| Compound | Space group | Method | 4d-projected electron count per Rh site in the occupied bands | Rh 4d-band center vs. EF (occupied states) [eV] | 3p-projected electron count per Al site in the occupied bands | Al 3p-band center vs. EF (occupied states) [eV] |
|---|---|---|---|---|---|---|
| tetragonal Al5RhSr | P4/mmm | r2SCAN meta-GGA | 8.5 | -3.21 | 2.1 | -2.82 |